Formula, Space group, Theory, Volume per atom [Å3/atom]
AlRu2Ti, P4/mmm, GGA-PBE, 14